Computed values

Calculations on TaCu (P4/mmm) with PBEsol yield a ρλ figure of merit for basal-plane transport of 4.713 10⁻¹⁶ Ω m² and a ρ$_{0λ}$ along c of 13.54 10⁻¹⁶ Ω m².

With r²SCAN, we obtain for LaCuSi (P$\bar{6}$m2, hexagonal) a ρλ figure of merit for basal-plane transport of 24.56 10⁻¹⁶ Ω m² and a ρ$_{0λ}$ along c of 40.51 10⁻¹⁶ Ω m².

With PBEsol, we obtain for Ti2InN (R3m) a ρλ figure of merit for basal-plane transport of 15.14 10⁻¹⁶ Ω m², a ρ$_{0λ}$ along c of 20.66 10⁻¹⁶ Ω m² and a relative energy vs. the P63/mmc polymorph of 24.24 meV atom⁻¹.

Calculations on TiRhCu (I4mm) with LDA yield a ρλ figure of merit for basal-plane transport of 18.68 10⁻¹⁶ Ω m² and a ρ$_{0λ}$ along c of 23.63 10⁻¹⁶ Ω m².

Calculations on HfZrInAl (P4mm) (on the lattice of HfTiInAl) with PBEsol yield a ρλ figure of merit for basal-plane transport of 8.109 10⁻¹⁶ Ω m².

With r2SCAN+SOC, we obtain for gold (ε_[001] = +3%, uniaxial) a ρλ figure of merit for basal-plane transport of 8.563 10⁻¹⁶ Ω m², a ρ$_{0λ}$ along c of 8.416 10⁻¹⁶ Ω m² and a uniaxial stress (tension positive) of 1.286 GPa.

With PBEsol, we obtain for SrYZn (I4/mmm) a ρλ figure of merit for basal-plane transport of 13.86 10⁻¹⁶ Ω m², a ρ$_{0λ}$ along c of 55.36 10⁻¹⁶ Ω m², a polycrystalline Poisson's ratio ν (Hill average) of 0.320, a longitudinal wave speed c$_L$ in a polycrystal of 3.324 km/s, a polycrystalline transverse sound velocity of 1.710 km/s and a Debye temperature from elastic constants of 182.1 K.

With PBEsol, we obtain for Y$_3$RuZn$_2$ (P4/mmm, tetragonal) a ρλ figure of merit for basal-plane transport of 10.15 10⁻¹⁶ Ω m², a ρ$_{0λ}$ along c of 15.11 10⁻¹⁶ Ω m², a polycrystalline Poisson's ratio ν (Hill average) of 0.293, a longitudinal wave speed c$_L$ in a polycrystal of 4.478 km/s, a polycrystalline transverse sound velocity of 2.424 km/s and a Debye temperature from elastic constants of 292.4 K.

With r²SCAN, we obtain for VMo$_2$ (I4/mmm, tetragonal) a ρλ figure of merit for basal-plane transport of 8.066 10⁻¹⁶ Ω m² and a ρ$_{0λ}$ along c of 8.128 10⁻¹⁶ Ω m².

Calculations on VGe2 (I4/mmm) with r²SCAN yield a ρλ figure of merit for basal-plane transport of 11.56 10⁻¹⁶ Ω m² and a ρ$_{0λ}$ along c of 16.26 10⁻¹⁶ Ω m².

Calculations on Ca2Au3Si (R-3m) with PBEsol yield a ρλ figure of merit for basal-plane transport of 15.26 10⁻¹⁶ Ω m², a ρ$_{0λ}$ along c of 11.48 10⁻¹⁶ Ω m², a polycrystalline Poisson's ratio ν (Hill average) of 0.322, a longitudinal wave speed c$_L$ in a polycrystal of 3.816 km/s, a polycrystalline transverse sound velocity of 1.954 km/s and a Debye temperature from elastic constants of 241.7 K.

Calculations on ZrCuAg2 (I-4m2) (on the lattice of ZrAuAg2) with r²SCAN yield a ρλ figure of merit for basal-plane transport of 10.64 10⁻¹⁶ Ω m² and a ρ$_{0λ}$ along c of 17.96 10⁻¹⁶ Ω m².

With r²SCAN, we obtain for dimolybdenum carbide (P$\bar{3}$m1, trigonal) a ρλ figure of merit for basal-plane transport of 8.971 10⁻¹⁶ Ω m² and a ρ$_{0λ}$ along c of 6.268 10⁻¹⁶ Ω m².

With PBEsol, we obtain for Ta$_2$RhCu (P4/mmm, tetragonal) a ρλ figure of merit for basal-plane transport of 5.897 10⁻¹⁶ Ω m² and a ρ$_{0λ}$ along c of 8.078 10⁻¹⁶ Ω m².

With r²SCAN, we obtain for Y$_3$Zn (P4/mmm, tetragonal) a ρλ figure of merit for basal-plane transport of 18.38 10⁻¹⁶ Ω m² and a ρ$_{0λ}$ along c of 25.07 10⁻¹⁶ Ω m².

Calculations on PtRh$_2$ (P$\bar{3}$m1, trigonal) with r²SCAN yield a ρλ figure of merit for basal-plane transport of 3.537 10⁻¹⁶ Ω m² and a ρ$_{0λ}$ along c of 4.260 10⁻¹⁶ Ω m².

Calculations on MgRhCu$_2$ (I4/mmm, tetragonal) with r²SCAN yield a ρλ figure of merit for basal-plane transport of 12.14 10⁻¹⁶ Ω m² and a ρ$_{0λ}$ along c of 8.108 10⁻¹⁶ Ω m².

Calculations on MoRu$_2$Ni (P$\bar{6}$m2, hexagonal) (under 3 GPa) with PBEsol yield a ρλ figure of merit for basal-plane transport of 5.357 10⁻¹⁶ Ω m² and a ρ$_{0λ}$ along c of 6.238 10⁻¹⁶ Ω m².

Calculations on V$_2$Ta (P$\bar{3}$m1, trigonal) with r²SCAN yield a ρλ figure of merit for basal-plane transport of 5.319 10⁻¹⁶ Ω m² and a ρ$_{0λ}$ along c of 4.514 10⁻¹⁶ Ω m².

Calculations on Rh (P63/mmc) (+1% biaxial strain in the (0001) plane) with r²SCAN yield a ρλ figure of merit for basal-plane transport of 4.345 10⁻¹⁶ Ω m², a ρ$_{0λ}$ along c of 3.554 10⁻¹⁶ Ω m², an energy relative to the unstrained structure of 4.978 meV atom⁻¹ and a mean in-plane normal stress in the tension-positive convention of 5.309 GPa.

With r²SCAN, we obtain for In$_2$TeSe (P4mm, tetragonal) a ρλ figure of merit for basal-plane transport of 12.30 10⁻¹⁶ Ω m² and a ρ$_{0λ}$ along c of 21.17 10⁻¹⁶ Ω m².

Calculations on NbTiC$_2$ (P4/mmm, tetragonal) (with the lattice vectors of ZrTiC$_2$) with r²SCAN yield a ρλ figure of merit for basal-plane transport of 10.37 10⁻¹⁶ Ω m² and a ρ$_{0λ}$ along c of 9.989 10⁻¹⁶ Ω m².

Calculations on Ca2NiPtN (P4/mmm) with r²SCAN yield a ρλ figure of merit for basal-plane transport of 161.7 10⁻¹⁶ Ω m², a ρ$_{0λ}$ along c of 7.591 10⁻¹⁶ Ω m², a polycrystalline Poisson's ratio ν (Hill average) of 0.273, a longitudinal wave speed c$_L$ in a polycrystal of 4.924 km/s, a polycrystalline transverse sound velocity of 2.751 km/s and a Debye temperature from elastic constants of 352.6 K.

With r²SCAN, we obtain for ScZrCdZn (P4mm, tetragonal) a ρλ figure of merit for basal-plane transport of 16.82 10⁻¹⁶ Ω m² and a ρ$_{0λ}$ along c of 22.18 10⁻¹⁶ Ω m².